{"compound": "W3MoO12", "space_group": "Pmm2", "system": "-0.8% biaxial strain in the (001) plane", "method": "PBEsol", "unit-cell parameter a [Å]": 5.258, "lattice constant b [Å]": 10.52, "c lattice constant [Å]": 3.990, "mass per unit volume [g cm⁻³]": 6.315, "average distance from each atom to its closest neighbor [Å]": 1.810, "d_min(W–first shell) [Å]": 1.746}
{"compound": "CaCdGeSe3", "space_group": "P-6", "method": "PBE", "DOS within ~0.2 eV of EF [states/eV per atom]": 0.447, "G_VRH [GPa]": 9.55, "Hill Young's modulus EH [GPa]": 26.61, "elastic tensor component C11 [GPa]": 61.07, "elastic tensor component C12 [GPa]": 43.52, "elastic tensor component C13 [GPa]": 19.48}
{"compound": "Al4TeSeS2", "space_group": "P3m1", "system": "at 3 GPa", "method": "LDA (VWN)", "calculated smallest valence-to-conduction band gap at the same k-point [eV]": 1.095}
{"compound": "Li2NbTaO6", "space_group": "R3", "method": "PBE", "directionally averaged hole effective mass (harmonic mean) [m₀]": 1.831}
{"compound": "Mn4CoGe3", "space_group": "P-31m", "method": "PBE", "calculated E_CBM − E_VBM over the mesh k-points only (may exceed the true Eg, taken as 0 if below 0.1 eV) [eV]": 0.00}
{"compound": "Ga2AlSbAs2", "space_group": "I-4m2", "method": "PBEsol", "lowest zone-center optical phonon frequency (negative if imaginary) [cm^-1]": 55.15}
{"compound": "In2GaAlO6", "space_group": "R3", "system": "-1.2% strain applied along the [1-100] axis", "method": "PBE", "unit-cell parameter a [Å]": 5.224, "c lattice constant [Å]": 13.84, "mass per unit volume [g cm⁻³]": 6.381, "average distance from each atom to its closest neighbor [Å]": 1.970, "d_min(Al–first shell) [Å]": 1.896, "longest Al–X distance (X = first-shell neighbor) [Å]": 2.030}
{"compound": "CuHfTiBi3", "space_group": "Pmm2", "system": "at the lattice parameters of CuHfTiSb3", "method": "PBEsol", "average distance from each atom to its closest neighbor [Å]": 2.801, "average first-shell bond length around the Bi site [Å]": 2.829}